## Ga5PdZr (P4/mmm)
r²SCAN results
4p orbital population per Ga atom (occupied states): 2.0
gallium 4p band centre (filled states only, Fermi level at zero): -4.19 eV

## CrGa5Hf (P4/mmm)
r²SCAN results
4p orbital population per Ga atom (occupied states): 2.0
gallium 4p band centre (filled states only, Fermi level at zero): -3.98 eV

## Fe8Co2Ga (C2/m)
r²SCAN results
4p orbital population per Ga atom (occupied states): 2.8
gallium 4p band centre (filled states only, Fermi level at zero): -4.05 eV

## As2Bi2HfTi3 (P3m1)
r²SCAN results
6p orbital population per Bi atom (occupied states): 3.6
bismuth 6p band centre (filled states only, Fermi level at zero): -2.91 eV
4s orbital population per As atom (occupied states): 1.5
arsenic 4s band centre (filled states only, Fermi level at zero): -11.95 eV
4p orbital population per As atom (occupied states): 3.8
arsenic 4p band centre (filled states only, Fermi level at zero): -4.05 eV

## antifluorite dipotassium hexachloropalladate
r²SCAN results
3p orbital population per K atom (occupied states): 6.0
barycentre of the filled part of the K 3p band referenced to the valence band edge E_v: -11.47 eV
4d orbital population per Pd atom (occupied states): 8.2
barycentre of the filled part of the Pd 4d band referenced to the valence band edge E_v: -3.43 eV
3p orbital population per Cl atom (occupied states): 5.4
barycentre of the filled part of the Cl 3p band referenced to the valence band edge E_v: -1.46 eV

## Rb2AgInF6 (Fm-3m)
r²SCAN results
4p orbital population per Rb atom (occupied states): 6.0
barycentre of the filled part of the Rb 4p band referenced to the valence band edge E_v: -9.85 eV
4d orbital population per Ag atom (occupied states): 9.9
barycentre of the filled part of the Ag 4d band referenced to the valence band edge E_v: -0.87 eV
5s orbital population per In atom (occupied states): 0.4
barycentre of the filled part of the In 5s band referenced to the valence band edge E_v: -6.65 eV

## Rb3S3Si (C2/m)
r2SCAN+rVV10 results
4p orbital population per Rb atom (occupied states): 6.0
barycentre of the filled part of the Rb 4p band referenced to the valence band edge E_v: -10.66 eV
3p orbital population per Si atom (occupied states): 2.4
3p orbital population per S atom (occupied states): 5.1
barycentre of the filled part of the S 3p band referenced to the valence band edge E_v: -1.68 eV

## CHfTeZr (P6_3mc)
r²SCAN results
5d orbital population per Hf atom (occupied states): 3.0
4d orbital population per Zr atom (occupied states): 3.0
2p orbital population per C atom (occupied states): 3.3
carbon 2p band centre (filled states only, Fermi level at zero): -3.62 eV
5s orbital population per Te atom (occupied states): 1.6
tellurium 5s band centre (filled states only, Fermi level at zero): -12.65 eV

## Y8NSe3S3 (R-3m)
r²SCAN results
3p orbital population per S atom (occupied states): 4.6
sulfur 3p band centre (filled states only, Fermi level at zero): -5.52 eV

## Cr2O8RbSc (P-3m1)
r²SCAN results
4p orbital population per Rb atom (occupied states): 6.0
barycentre of the filled part of the Rb 4p band referenced to the valence band edge E_v: -8.05 eV
3d orbital population per Sc atom (occupied states): 1.1
barycentre of the filled part of the Sc 3d band referenced to the valence band edge E_v: -2.91 eV
3d orbital population per Cr atom (occupied states): 3.9
barycentre of the filled part of the Cr 3d band referenced to the valence band edge E_v: -3.68 eV

## Ca6MgPd2 (Immm)
r²SCAN results
4d orbital population per Pd atom (occupied states): 9.7
palladium 4d band centre (filled states only, Fermi level at zero): -2.98 eV

## Y2PdAu8 (Immm)
r²SCAN results
4d orbital population per Y atom (occupied states): 2.2
yttrium 4d band centre (filled states only, Fermi level at zero): -3.27 eV
4d orbital population per Pd atom (occupied states): 9.4
palladium 4d band centre (filled states only, Fermi level at zero): -2.38 eV
5d orbital population per Au atom (occupied states): 9.7
gold 5d band centre (filled states only, Fermi level at zero): -4.49 eV

## SbSe3Sn (P2_1/m)
r2SCAN+rVV10 results
5s orbital population per Sn atom (occupied states): 1.6
tin 5s band centre (filled states only, Fermi level at zero): -6.64 eV
5p orbital population per Sn atom (occupied states): 1.9
5s orbital population per Sb atom (occupied states): 1.9
antimony 5s band centre (filled states only, Fermi level at zero): -8.77 eV
5p orbital population per Sb atom (occupied states): 2.5

## Cl3CsInTl (C2/m)
r2SCAN+rVV10 results
5p orbital population per Cs atom (occupied states): 6.0
barycentre of the filled part of the Cs 5p band referenced to the valence band edge E_v: -8.31 eV
6s orbital population per Tl atom (occupied states): 1.8
barycentre of the filled part of the Tl 6s band referenced to the valence band edge E_v: -4.64 eV
6p orbital population per Tl atom (occupied states): 0.9
5s orbital population per In atom (occupied states): 1.6

## Sr3CaIr2O9 (P21/c)
r²SCAN results
5d orbital population per Ir atom (occupied states): 6.3
iridium 5d band centre (filled states only, Fermi level at zero): -4.68 eV
2p orbital population per O atom (occupied states): 5.1
oxygen 2p band centre (filled states only, Fermi level at zero): -3.62 eV

## FeSc4Te (C2/c)
r²SCAN results
5p orbital population per Te atom (occupied states): 4.6
tellurium 5p band centre (filled states only, Fermi level at zero): -4.63 eV

## FePV (P2_1/m)
r²SCAN results
3d orbital population per V atom (occupied states): 4.1
vanadium 3d band centre (filled states only, Fermi level at zero): -2.23 eV
3d orbital population per Fe atom (occupied states): 7.0
iron 3d band centre (filled states only, Fermi level at zero): -2.24 eV
3p orbital population per P atom (occupied states): 3.7
phosphorus 3p band centre (filled states only, Fermi level at zero): -5.46 eV

## Ba2BiO6Ru (P6_3/mmc)
r²SCAN results
5p orbital population per Ba atom (occupied states): 5.9
barycentre of the filled part of the Ba 5p band referenced to the valence band edge E_v: -13.08 eV
6s orbital population per Bi atom (occupied states): 1.6
barycentre of the filled part of the Bi 6s band referenced to the valence band edge E_v: -8.51 eV
6p orbital population per Bi atom (occupied states): 1.3
barycentre of the filled part of the Bi 6p band referenced to the valence band edge E_v: -5.20 eV

## Al3CuNiRhZr3 (P-6)
r²SCAN results
4d orbital population per Zr atom (occupied states): 3.0
zirconium 4d band centre (filled states only, Fermi level at zero): -2.33 eV
3d orbital population per Ni atom (occupied states): 8.9
nickel 3d band centre (filled states only, Fermi level at zero): -2.33 eV
4d orbital population per Rh atom (occupied states): 8.3
rhodium 4d band centre (filled states only, Fermi level at zero): -3.29 eV

## Ba3YSe4 (Cmmm)
r2SCAN+rVV10 results
5p orbital population per Ba atom (occupied states): 6.0
barium 5p band centre (filled states only, Fermi level at zero): -14.39 eV
4d orbital population per Y atom (occupied states): 1.9
4p orbital population per Se atom (occupied states): 5.2
selenium 4p band centre (filled states only, Fermi level at zero): -3.88 eV

## VWRhIr (I-4m2)
r²SCAN results
3d orbital population per V atom (occupied states): 3.8
vanadium 3d band centre (filled states only, Fermi level at zero): -1.93 eV
5d orbital population per W atom (occupied states): 4.9
tungsten 5d band centre (filled states only, Fermi level at zero): -3.05 eV
4d orbital population per Rh atom (occupied states): 8.2
rhodium 4d band centre (filled states only, Fermi level at zero): -3.27 eV

## Mg2RhSn2 (C2/m)
r²SCAN results
4d orbital population per Rh atom (occupied states): 8.7
rhodium 4d band centre (filled states only, Fermi level at zero): -2.50 eV
5s orbital population per Sn atom (occupied states): 1.6
tin 5s band centre (filled states only, Fermi level at zero): -7.61 eV
5p orbital population per Sn atom (occupied states): 3.2
tin 5p band centre (filled states only, Fermi level at zero): -3.00 eV

## K2AgVCl6 (C2/m)
r2SCAN+U+rVV10 results
3p orbital population per K atom (occupied states): 6.0
barycentre of the filled part of the K 3p band referenced to the valence band edge E_v: -12.55 eV
4d orbital population per Ag atom (occupied states): 9.9
barycentre of the filled part of the Ag 4d band referenced to the valence band edge E_v: -1.80 eV
3d orbital population per V atom (occupied states): 3.4
barycentre of the filled part of the V 3d band referenced to the valence band edge E_v: -2.05 eV

## CaCuGe2 (Cmcm)
r²SCAN results
3d orbital population per Cu atom (occupied states): 9.7
copper 3d band centre (filled states only, Fermi level at zero): -3.65 eV
4s orbital population per Ge atom (occupied states): 1.5
germanium 4s band centre (filled states only, Fermi level at zero): -8.75 eV
4p orbital population per Ge atom (occupied states): 3.3
germanium 4p band centre (filled states only, Fermi level at zero): -3.17 eV

## CeIrGe3 (I4mm)
r²SCAN results
5d orbital population per Ce atom (occupied states): 2.1
cerium 5d band centre (filled states only, Fermi level at zero): -3.30 eV
4f orbital population per Ce atom (occupied states): 1.2
cerium 4f band centre (filled states only, Fermi level at zero): -0.56 eV
5d orbital population per Ir atom (occupied states): 8.1
iridium 5d band centre (filled states only, Fermi level at zero): -3.51 eV

## MgCu9In2 (R-3m)
r²SCAN results
3d orbital population per Cu atom (occupied states): 9.8
copper 3d band centre (filled states only, Fermi level at zero): -3.09 eV
5s orbital population per In atom (occupied states): 1.3
indium 5s band centre (filled states only, Fermi level at zero): -5.70 eV
5p orbital population per In atom (occupied states): 2.5
indium 5p band centre (filled states only, Fermi level at zero): -3.93 eV

## CoGe3Zr3 (C2/m)
r²SCAN results
4d orbital population per Zr atom (occupied states): 3.1
zirconium 4d band centre (filled states only, Fermi level at zero): -2.26 eV
3d orbital population per Co atom (occupied states): 7.9
cobalt 3d band centre (filled states only, Fermi level at zero): -1.84 eV
4s orbital population per Ge atom (occupied states): 1.3
germanium 4s band centre (filled states only, Fermi level at zero): -9.33 eV

## AcAg2BS4 (I222)
r²SCAN results
4d orbital population per Ag atom (occupied states): 9.8
barycentre of the filled part of the Ag 4d band referenced to the valence band edge E_v: -4.55 eV
6d orbital population per Ac atom (occupied states): 1.8
5f orbital population per Ac atom (occupied states): 0.4
barycentre of the filled part of the Ac 5f band referenced to the valence band edge E_v: -3.54 eV
2p orbital population per B atom (occupied states): 2.3

## GePd4Sn3 (Pm)
r²SCAN results
4d orbital population per Pd atom (occupied states): 9.3
palladium 4d band centre (filled states only, Fermi level at zero): -3.74 eV
5s orbital population per Sn atom (occupied states): 1.4
tin 5s band centre (filled states only, Fermi level at zero): -7.67 eV
5p orbital population per Sn atom (occupied states): 2.5
tin 5p band centre (filled states only, Fermi level at zero): -3.58 eV

## CaAl4S7 (Pmn21)
r²SCAN results
3p orbital population per Al atom (occupied states): 1.6
3p orbital population per S atom (occupied states): 4.8
barycentre of the filled part of the S 3p band referenced to the valence band edge E_v: -1.79 eV

## Ag3CuIn4Te8 (P-4)
r2SCAN+rVV10 results
5p orbital population per In atom (occupied states): 1.7
5s orbital population per Te atom (occupied states): 1.7
barycentre of the filled part of the Te 5s band referenced to the valence band edge E_v: -11.37 eV
5p orbital population per Te atom (occupied states): 4.5
barycentre of the filled part of the Te 5p band referenced to the valence band edge E_v: -2.80 eV

## C12H14HgN6S2 (P-1)
r2SCAN+rVV10 results
5d orbital population per Hg atom (occupied states): 9.9
barycentre of the filled part of the Hg 5d band referenced to the valence band edge E_v: -6.58 eV
2p orbital population per C atom (occupied states): 2.6
barycentre of the filled part of the C 2p band referenced to the valence band edge E_v: -5.38 eV
2p orbital population per N atom (occupied states): 3.6
barycentre of the filled part of the N 2p band referenced to the valence band edge E_v: -5.04 eV